Simulation summary

We ran mBEEF on CuAcTeO$_{6}$ in P312 (remark: doubtful) and found that its hole mass (harmonic mean over directions) is 5.006 m_e.

We ran DFT-LDA on Cs4OBrI in I4mm (remark: doubtful) and found that its hole mass (harmonic mean over directions) is 0.959 m_e.

We ran GGA-PBEsol on InAl$_{3}$S$_{2}$Se$_{4}$ in P1 and found that its hole mass (harmonic mean over directions) is 0.616 m_e, its shear modulus (Hill average) is 19.14 GPa, its Young's modulus (Hill average) is 47.39 GPa, its highest zone-centre vibration of the computed cell is 483.7 cm⁻¹, its energy of mixing from Al2SSe2 and In2SSe2 in the Cc structure is 0.655 meV/atom and its Poisson's ratio (Hill average) is 0.238.

We ran rVV10 on AuSeCl in P$\bar{1}$ (remark: doubtful) and found that its hole mass (harmonic mean over directions) is 1.677 m_e.

When RbLiTe in F$\bar{4}$3m is calculated with DFT-LDA (remark: doubtful), the hole mass (harmonic mean over directions) is 6.741 m_e.

When Cs$_{3}$SO$_{4}$F in P$\bar{4}$3m is calculated with mBJ (remark: doubtful), the hole mass (harmonic mean over directions) is 4.264 m_e.

We ran mBEEF on TiTlAuAg$_{2}$Te$_{4}$ in P$\bar{4}$2m (remark: doubtful) and found that its hole mass (harmonic mean over directions) is 0.427 m_e.

We ran PBEsol+U on LiNbO3-type MgTiO3 in R3c and found that its hole mass (harmonic mean over directions) is 1.966 m_e.

We ran GGA-PBEsol on SrNa$_{2}$SiO$_{4}$ in I$\bar{4}$2m and found that its hole mass (harmonic mean over directions) is 3.647 m_e, its shear modulus (Hill average) is 26.58 GPa, its Young's modulus (Hill average) is 71.38 GPa, its elastic constant C11 is 160.1 GPa and its elastic constant C12 is 6.35 GPa.

When K2SeI4 in I4/mmm is calculated with r²SCAN-L, the hole mass (harmonic mean over directions) is 3.179 m_e.

We ran SG4 on Zn$_{5}$SSe$_{3}$Te in Imm2 and found that its hole mass (harmonic mean over directions) is 0.251 m_e.

We ran r²SCAN on Lu$_{2}$LaCs$_{3}$S$_{6}$ in Cm (remark: doubtful) and found that its hole mass (harmonic mean over directions) is 0.827 m_e.